Computed values

Calculations on MgB2N2 in R-3m with r2SCAN yield a crystallographic density Dx of 3.40 g/cm³, an E_hull (compound itself excluded from the hull) of 409 meV atom⁻¹ and an E_coh of 5.43 eV atom⁻¹.